Calculated properties

HSE06 gives a (10-10) surface slab of Al3 Ir2 Pd1 Zr3 (thickness ≈ 12 Å, indices referred to the ordered cell, Ti substituted for the outermost Zr) a work function φ of 4.26 eV.
r²SCAN predicts that a N_C center (next to 6 Hf) in C5 Hf2 Ta4 (C2/m, no. 12) (1-in-15 replacement) has a ΔE_sub of -1.52 eV.
r2SCAN+rVV10 predicts that a C_N center in antiperovskite Co₃CuN (1-in-8 replacement) has a density of states within about 0.4 eV of the Fermi energy of 0.519 states/eV per atom, a spin polarization P close to the Fermi level of -61.13 %, a total magnetic moment per cell of 39.48 μ_B and a highest spin moment of any atom of 1.646 μ_B.
HSE06 predicts that a neutral Cu_Zr center in Cu1 Hf1 Zr2 (P4/mmm, no. 123) (supercell size: 32 atoms, reference: pure elements) (remark: doubtful: it includes the strain energy of another functional's geometry) has a ΔEf of 0.89 eV.
HSE06 predicts that a Fe_Co center in Co6 Hf1 Si6 (P6/mmm, no. 191) (5.56% Fe doping) (remark: doubtful: the cells may differ in a second way, such as a distortion that only some of them made, so their differences needn't come from the stated change) has a density of states within about 0.4 eV of the Fermi energy of 0.275 states/eV per atom.
MACE-MPA-0 (machine-learned potential) gives a Sb_Sn center in full-Heusler TiNi₂Sn (1-in-8 replacement) a ΔE_sub of 0.32 eV.
PBEsol gives Mg1 Mn2 Rh3 (P4/mmm, no. 123) a transverse elastic wave velocity in the polycrystal of 2.883 km s⁻¹ and a Debye temperature from elastic constants of 401.4 K.
r²SCAN gives Ba1 Ca3 Cd8 Sr4 (R3m, no. 160) a formation energy per atom of -0.24 eV per atom.